DFT (r2SCAN) predicts that V_O defect in the interface region of a-HfO$_2$ on a-InGaZn$_4$O$_7$ (0.2 Å into the amorphous HfO2 from interface 1, at a site bonded to 2 Hf + 1 Zn) (remark: one site in one model; shallow levels aren't counted; the defect moves or rebonds away from this site; a lower structure may be missing) has a stable defect charge from VBM to CBM of amorphous InGaZn$_4$O$_7$ of 2 e. DFT (r2SCAN) predicts that near-interfacial H_i defect in an a-Al$_2$O$_3$/a-InGaZn$_4$O$_7$ stack (1.5 Å into the amorphous Al2O3 from interface 2, bonded to 1 O at charge +1, bonded to 2 Al at charge -1) (remark: one site in one model; shallow levels aren't counted; its depth differs with its charge) has a stable defect charge from VBM to CBM of amorphous InGaZn$_4$O$_7$ of 1 e.